We ran WC on BeCd4MgS3Te3 (Cm, no. 8) and found that its energy of mixing from Cd5BeS3Te3 and Mg5BeS3Te3 in the Cm structure is 1.148 meV/atom.
We ran hybrid DFT (HSE06) on BeCdMg4S3Te3 (Cm, no. 8) (remark: doubtful: it includes the strain energy of another functional's geometry) and found that its energy of mixing from Cd5BeS3Te3 and Mg5BeS3Te3 in the Cm structure is 11.01 meV/atom.